DFT results

Crystal, Symmetry, System, Theory, Result
hexagonal Zr3Ir2PdAl3, P-62m, -, DFT (PBEsol), lowest optical-branch frequency at the BZ center (negative for an imaginary mode) 112.7 1/cm; phonon contribution to the basal-plane electrical resistivity at room temperature 210.5 uOhm cm; 300 K lattice-scattering resistivity along c 21.27 uOhm cm; λep 0.541; mean free path of electrons at room temperature 3.998 nm
orthorhombic ordered InP0.75Sb0.25, Amm2, (100)-plane biaxial strain: -0.75%, r2SCAN meta-GGA, lowest optical-branch frequency at the BZ center (negative for an imaginary mode) 36.34 1/cm
trigonal Pd3Si2, P-3m1, -, DFT (PBEsol), lowest optical-branch frequency at the BZ center (negative for an imaginary mode) 98.62 1/cm
trigonal Ba3HfZr2O9, P-3m1, -, DFT (PBEsol), lowest optical-branch frequency at the BZ center (negative for an imaginary mode) 83.29 1/cm; mean electronic dielectric constant ε∞ 4.878; long-wavelength index of refraction (isotropic average) 2.209; Δn (ne − no) 0.000
Sr2AuP, R-3m, -, PET-MAD-S 1.6 (machine-learned potential), "lowest optical-branch frequency at the BZ center (negative for an imaginary mode) 54.90 1/cm; isotropic average of the lattice thermal conductivity tensor at room temperature 1.263 W/(m·K); in-plane (⊥ c) lattice thermal conductivity at room temperature 1.307 W/(m·K); lattice thermal conductivity κL along c at room temperature 1.173 W/(m·K); isotopically pure lattice thermal conductivity κ_pure at room temperature, averaged over x, y and z 1.263 W/(m·K)"
ZrCuSn, P63mc, "+1.5% biaxial strain in the (0001) plane, other dimensions held", DFT (PBEsol), lowest optical-branch frequency at the BZ center (negative for an imaginary mode) 90.68 1/cm
tetragonal LaZn2Al2, I4/mmm, -, HSE06 hybrid DFT, lowest optical-branch frequency at the BZ center (negative for an imaginary mode) 82.80 1/cm
monoclinic Ag2CdGeSe3Te, Cm, (010)-plane biaxial strain: +0.8%, vdW-DF2, lowest optical-branch frequency at the BZ center (negative for an imaginary mode) 23.37 1/cm
monoclinic PS, C2/c, under an applied pressure of 2 GPa, HSE06+D3, lowest optical-branch frequency at the BZ center (negative for an imaginary mode) 12.18 1/cm
Nb8Cu, I4/mmm, -, DFT (PBEsol), lowest optical-branch frequency at the BZ center (negative for an imaginary mode) 110.3 1/cm
orthorhombic ordered BaS0.25Se0.75, Cmmm, (100)-plane biaxial strain: -1.2%, r2SCAN meta-GGA, lowest optical-branch frequency at the BZ center (negative for an imaginary mode) 53.98 1/cm; mean electronic dielectric constant ε∞ 4.701; long-wavelength index of refraction (isotropic average) 2.168
trigonal ordered Mg0.5Cd0.5S0.5Te0.5, P3m1, -, HSE06 hybrid DFT, lowest optical-branch frequency at the BZ center (negative for an imaginary mode) 43.01 1/cm
NbCo4Ga, F-43m, -, HSE06 hybrid DFT, lowest optical-branch frequency at the BZ center (negative for an imaginary mode) -53.97 1/cm
monoclinic ordered Hf0.75Ti0.25O2, C2/m, -, r2SCAN meta-GGA, lowest optical-branch frequency at the BZ center (negative for an imaginary mode) 74.08 1/cm
La2Y2PSbBi2, P2/m, +1.2% biaxial strain in the (100) plane, PET-MAD-S 1.6 (machine-learned potential), lowest optical-branch frequency at the BZ center (negative for an imaginary mode) 52.61 1/cm
tetragonal MgTiGa2, P4/mmm, +1.6% uniaxial strain parallel to [001], r2SCAN meta-GGA, lowest optical-branch frequency at the BZ center (negative for an imaginary mode) 146.6 1/cm
RbNaZn2P2, P4mm, -, r2SCAN meta-GGA, lowest optical-branch frequency at the BZ center (negative for an imaginary mode) 76.37 1/cm
Tl2O, P-3m1, -, r2SCAN+rVV10, lowest optical-branch frequency at the BZ center (negative for an imaginary mode) 44.62 1/cm
NbCo2Cu, Fm-3m, -, SevenNet-0 (machine-learned potential), lowest optical-branch frequency at the BZ center (negative for an imaginary mode) 119.2 1/cm
tetragonal Ag2Au, I4/mmm, (001)-plane biaxial strain: +1%, MACE-MPA-0 (machine-learned potential), lowest optical-branch frequency at the BZ center (negative for an imaginary mode) 73.23 1/cm
orthorhombic Ti3CoIr2Al6, Cmmm, under an applied pressure of 15 GPa, DFT (PBEsol), lowest optical-branch frequency at the BZ center (negative for an imaginary mode) 119.0 1/cm
rhombohedral W2GaC, R3m, "+2.4% (0001) biaxial strain, out-of-plane dimension fixed", DFT (PBEsol), lowest optical-branch frequency at the BZ center (negative for an imaginary mode) 98.43 1/cm
tetragonal Li2ZnSiTe4, I-42m, -, optB88-vdW, lowest optical-branch frequency at the BZ center (negative for an imaginary mode) 51.79 1/cm
trigonal Ca3SSe2, P-3m1, under an applied pressure of 0.5 GPa, DFT (PBEsol), "lowest optical-branch frequency at the BZ center (negative for an imaginary mode) 100.6 1/cm; isotropic average of the lattice thermal conductivity tensor at room temperature 8.755 W/(m·K); in-plane (⊥ c) lattice thermal conductivity at room temperature 9.086 W/(m·K); lattice thermal conductivity κL along c at room temperature 8.093 W/(m·K); isotopically pure lattice thermal conductivity κ_pure at room temperature, averaged over x, y and z 9.221 W/(m·K)"